Simulation summary

| Crystal | Space group | Theory | Computed band gap [eV] |
|---|---|---|---|
| ZrPt2S2Se4 | Cm | HSE06+D3 | 1.3 |
| SrAgAs | Immm | MGGAC | 0.2 |